Formula  System  Method  Volume per cation site [Å3]  c/a axial ratio  Average in-plane stress (positive = tensile, negative = compressive) [GPa]
Y-substituted Al0.67Sc0.33N in the layered hexagonal phase, kept flat, with Y at 8.33% cation-site occupancy  in-plane cell vectors of the wurtzite phase's (0001) plane scaled by +3% biaxial strain, one special quasi-random Al28Sc16Y4N48 cell  r2SCAN+rVV10  22.58  1.296  -7.1